Computed values

Cu7Cd (Fm-3m), at 10 GPa by GFN1-xTB (tight binding) -> V/N 13.0 Å³ per atom